Calculations on beta-LiAg (Pm-3m, cubic) with PBE yield a ρ of 5.962 g/cc, an average nearest-neighbour interatomic distance of 2.749 angstrom, a unit cell dimension a of 3.174 angstrom and a mean Li-site bond distance (CN = 8) of 2.749 angstrom. Experimentally, LiAg (Pm-3m) has a density of 5.99 g/cm³ (CsCl type) and a = 3.174 Å (cubic).

With PBEsol, we obtain for GeSb (Fm-3m) a ρ of 6.884 g/cc, an average nearest-neighbour interatomic distance of 2.862 angstrom, a unit cell dimension a of 5.724 angstrom and a mean Ge-site bond distance (CN = 6) of 2.862 angstrom.

With PBEsol, we obtain for the Co-Hf-V compound Co2HfV2 (I4/mmm, tetragonal) a ρ of 9.395 g/cc, an average nearest-neighbour interatomic distance of 2.394 angstrom, a unit cell dimension a of 3.797 angstrom, a c of 9.766 angstrom and a mean V-site bond distance (CN = 5) of 2.294 angstrom.

With PBE, we obtain for MgCdPCl (Pmm2, orthorhombic) a ρ of 3.103 g/cc, an average nearest-neighbour interatomic distance of 2.496 angstrom, a unit cell dimension a of 4.395 angstrom, a unit-cell parameter b of 4.412 angstrom, a c of 5.607 angstrom and a mean Mg-site bond distance (CN = 2) of 2.498 angstrom.

With PBE, we obtain for the calcium iron oxide CaFeO2 (Cmmm, orthorhombic) (remark: not the ground state) a ρ of 4.418 g/cc, an average nearest-neighbour interatomic distance of 2.274 angstrom, a unit cell dimension a of 6.614 angstrom, a unit-cell parameter b of 9.097 angstrom, a c of 3.197 angstrom and a mean Ca-site bond distance (CN = 6) of 2.291 angstrom.

With PBEsol, we obtain for the strontium gallium hafnium oxide SrGa2HfO6 (R32, rhombohedral) a ρ of 7.558 g/cc, an average nearest-neighbour interatomic distance of 2.004 angstrom, a unit cell dimension a of 5.417 angstrom, a c of 13.01 angstrom and a mean Ga-site bond distance (CN = 6) of 1.979 angstrom.

With PBE, we obtain for PbGeSiO6 (P2, monoclinic) a ρ of 4.085 g/cc, an average nearest-neighbour interatomic distance of 1.728 angstrom, a unit cell dimension a of 5.499 angstrom, a unit-cell parameter b of 6.077 angstrom, a c of 5.586 angstrom and a lattice angle β of the conventional cell of 118.4 deg.

Calculations on SrTi2SnO6 (Fm-3m) with PBEsol yield a ρ of 5.576 g/cc, an average nearest-neighbour interatomic distance of 2.111 angstrom, a unit cell dimension a of 7.798 angstrom and a mean Sr-site bond distance (CN = 12) of 2.757 angstrom.

With PBE, we obtain for YAl2 (Fd-3m) a ρ of 3.885 g/cc, an average nearest-neighbour interatomic distance of 2.945 angstrom, a unit cell dimension a of 7.876 angstrom and a mean Y-site bond distance (CN = 16) of 3.301 angstrom. When it is measured, the density is 3.933 g/cm³ (X-ray density) and a = 7.86 Å (MgCu2 type (C15)).

Calculations on SnGeSe2 (Cm, monoclinic) with LDA yield a ρ of 6.200 g/cc, an average nearest-neighbour interatomic distance of 2.736 angstrom, a unit cell dimension a of 7.024 angstrom, a unit-cell parameter b of 4.027 angstrom, a c of 7.012 angstrom and a lattice angle β of the conventional cell of 109.4 deg.

Calculations on cubic perovskite SrSnO3 (ε_[001] = -1%, uniaxial) with PBE yield a ρ of 6.109 g/cc, an average nearest-neighbour interatomic distance of 2.218 angstrom, a shortest Sn–neighbor distance in the first coordination shell of 2.035 angstrom, a d_max from Sn to its first coordination shell of 2.060 angstrom and a mean transverse strain ε_trans of 0.219 %. In experiments on unstrained SrSnO3 (perovskite, Pnma), the density is 6.434 g/cm³ (from unit-cell volume).

Calculations on Ge7C (P3m1) with LDA yield a ρ of 5.511 g/cc, an average nearest-neighbour interatomic distance of 2.260 angstrom, a unit cell dimension a of 3.798 angstrom, a c of 12.55 angstrom and a mean C-site bond distance (CN = 4) of 2.190 angstrom.

With PBE, we obtain for Ta2Si3C2Ge3 (R3m, rhombohedral) a ρ of 7.078 g/cc, an average nearest-neighbour interatomic distance of 2.192 angstrom, a unit cell dimension a of 3.205 angstrom, a c of 54.44 angstrom and a mean first-shell distance at the Ta site of 2.425 angstrom.

With PBE, we obtain for HfZrGe2O8 (P2, monoclinic) a ρ of 5.958 g/cc, an average nearest-neighbour interatomic distance of 1.939 angstrom, a unit cell dimension a of 5.483 angstrom, a unit-cell parameter b of 5.507 angstrom, a c of 5.693 angstrom and a lattice angle β of the conventional cell of 118.3 deg.

Calculations on InBP2 (R3m, rhombohedral) with r2SCAN yield a ρ of 4.263 g/cc, an average nearest-neighbour interatomic distance of 2.128 angstrom, a unit cell dimension a of 3.670 angstrom, a c of 18.79 angstrom and a mean first-shell distance at the P site of 2.137 angstrom.

With PBEsol, we obtain for the Ti-Ru-Ni-Ir compound TiRuNiIr (P4mm, tetragonal) a ρ of 12.48 g/cc, an average nearest-neighbour interatomic distance of 2.548 angstrom, a unit cell dimension a of 3.103 angstrom, a c of 5.523 angstrom and a mean Ir-site bond distance (CN = 14) of 2.772 angstrom.